First-principles data

Within r2SCAN, W at the Σ7 (321)[-111] symmetric tilt grain boundary in bcc Mo (substituting for Mo, 1.08 solute atoms per nm²) (remark: the solute's site lies off the boundary plane) is found to have a nearest-neighbour W–Mo spacing (minimum) of 2.70 angstrom, a Bader charge qB of the W impurity of -0.14 e and a GB expansion along the plane normal, referenced to the clean GB of 0.00 angstrom.

Within r²SCAN+rVV10, one W atom on suspended single-layer 1H-MoS2 with one O substituting for S on the upper side (saddle-point geometry for through-sheet diffusion) is found to have a minimum W–Mo separation of 2.56 angstrom and a structural deformation energy of the sheet of 8.96 eV.